- ScNi2GeO6 (space group P1): r2SCAN+U shifted to the HSE06 gap n(589 nm) at 52° from the b axis 2.18, refractive index at 589 nm at 5° to the c axis 2.86, real part of the refractive index at 589 nm with the electric field 10° off the a axis 3.12
- In3FrCl8 (space group P-3m1): r2SCAN+rVV10 shifted to the HSE06 gap refractive index at 589 nm (E ⊥ c) 1.68, refractive index at 589 nm for light polarized along c 1.75
- Pt2CsSe3 (space group R-3m): r2SCAN+rVV10 shifted to the HSE06 gap refractive index at 589 nm (E ⊥ c) 4.33, refractive index at 589 nm for light polarized along c 2.70
- C5H13ClN2O2 (space group P21): r2SCAN+rVV10 shifted to the HSE06 gap index of refraction along b at a wavelength of 589 nm 1.59, refractive index at 589 nm at 19° to the c axis 1.62, real part of the refractive index at 589 nm with the electric field 26° off the a axis 1.66